Simulation summary

Crystal, Space group, Case, Functional, Vacuum work function [eV]
Ta₂C, P3̄m1, (101̄0) facet, r²SCAN, 4.24
WCo₂Rh, Cmcm, (221) facet, r²SCAN, 4.83
WRh₃, P6₃/mmc, (101̄0) facet, r²SCAN, 4.85
RuIr₂Ge₇, I4/mmm, (110) facet, r²SCAN, 4.64
Ni2ZnGe3, R-3m, "(10-14) surface, no spin", r²SCAN, 4.69
PtSn₄Te₂, P3̄m1, (0001) facet, r²SCAN, 4.84
KBaTi₄Si₈O₂₄, C2/m, (001) facet, r²SCAN, 2.72
Nb₅Pd₄Au₆, P4₂/n, (001) facet, r²SCAN, 5.04
La₂Th, Immm, (130) facet, r2SCAN+rVV10, 2.97
LuFeB2, Pnma, (112) surface, r²SCAN, 3.85
CsC₈, P6/mmm, (0001) facet, r²SCAN, 2.05
HfNi₄As₂, P4₂/mnm, "(201) facet, spin polarisation off", r²SCAN, 4.54
Na₂Ti₆C₃O₆, C2/m, (001) facet, r²SCAN, 1.70
MnAuSe₂, P6₃/mmc, (112̄0) facet, r²SCAN, 5.21
Sr2BeSb2, Pmmn, (011) surface, r2SCAN+rVV10, 2.91
Heusler Pd2HfAl, Fm-3m, (111) surface, r²SCAN, 4.67